Calculated properties

compound  space group  functional  remark  direct-transition absorption onset at α = 1 × 10⁴ cm⁻¹ [eV]  calculated absorption onset relative to the band gap [eV]  direct-transition absorption onset at α = 10 × 10⁴ cm⁻¹ [eV]  absorption coefficient at 589 nm from direct transitions [per μm]  photovoltaic efficiency limit of a 0.5 μm film from direct optical transitions [%]
C4H12F3FeN2O4S  P-1, #2  r²SCAN+rVV10 shifted to the HSE06 gap  -  4.20  0.21  4.59  0.00  0.0
Ca2Co2B2P4O16(OH)2·4H2O  P-1, #2  r²SCAN+U shifted to the HSE06 gap  -  6.09  1.07  8.00  0.00  0.0
K2PbP4O12  I-4  r²SCAN shifted to the HSE06 gap + SOC  -  5.65  0.03  5.86  0.00  0.0
KAgClF  P63mc, #186  r²SCAN+rVV10 shifted to the HSE06 gap  -  3.58  0.03  6.52  0.00  0.9
PmAlH6  R-3m, #166  r²SCAN shifted to the HSE06 gap  4f levels left out  3.77  0.74  4.00  0.00  0.3
Pb(SCN)Cl  Pnma, #62  r²SCAN shifted to the HSE06 gap + SOC  -  3.46  0.05  3.72  0.00  1.4
Mg(OH)F  Pnma  r²SCAN shifted to the HSE06 gap  -  6.95  0.06  8.62  0.00  0.0
C5H12ClN  P21/c, #14  r²SCAN+rVV10 shifted to the HSE06 gap  -  5.93  0.00  5.95  0.00  0.0
Ba2HgO3  R-3m, #166  r²SCAN shifted to the HSE06 gap  -  3.64  0.13  3.92  0.00  0.9
CsNiF3 (caesium nickel fluoride)  R-3m, #166  r²SCAN+U shifted to the HSE06 gap  -  6.29  0.19  6.58  0.00  0.0
C12H8N2O6U  Cc  r²SCAN+rVV10 shifted to the HSE06 gap  -  4.11  0.03  4.98  0.00  0.0
MgZnS2  R3m, #160  r²SCAN shifted to the HSE06 gap  -  3.67  0.03  4.58  0.00  0.6
C26H30N4O9  C2, #5  r²SCAN+rVV10 shifted to the HSE06 gap  -  3.71  0.01  4.04  0.00  0.5
KLi2PS4  I-42m  r²SCAN shifted to the HSE06 gap  -  4.40  0.87  5.25  0.00  0.1
monoclinic silicon diphosphate  P21/c, #14  r²SCAN shifted to the HSE06 gap  -  9.24  1.00  9.81  0.00  0.0
SrB2TeO6  R-3, #148  r²SCAN shifted to the HSE06 gap  -  4.03  0.00  4.15  0.00  0.0
MnGa2I8  C2/m  r²SCAN+U+rVV10 shifted to the HSE06 gap  -  2.92  0.18  3.82  0.00  5.3
C6H7N3O  C2/c, #15  r²SCAN+rVV10 shifted to the HSE06 gap  -  3.78  0.15  3.85  0.00  0.3
NaTl5Cl6  C2/m  r²SCAN+rVV10 shifted to the HSE06 gap  -  3.39  0.07  4.08  0.00  1.7
Li2Ca3MgSi2N6  C2/m  r²SCAN shifted to the HSE06 gap  -  3.94  0.02  4.92  0.00  0.1
Bi3GaSb2O11  Pc, #7  r²SCAN shifted to the HSE06 gap + SOC  -  3.99  0.08  4.44  0.00  0.0
Na3PuBr6  R3, #146  r²SCAN+rVV10 shifted to the HSE06 gap  -  5.39  1.91  5.46  0.00  0.1
Ba2Sc2O5  C2/c, #15  r²SCAN shifted to the HSE06 gap  -  4.87  0.13  5.78  0.00  0.0
Rb2HfF6 (rubidium hexafluorohafnate(IV))  P42/mnm, #136  r²SCAN shifted to the HSE06 gap  -  9.14  0.33  10.06  0.00  0.0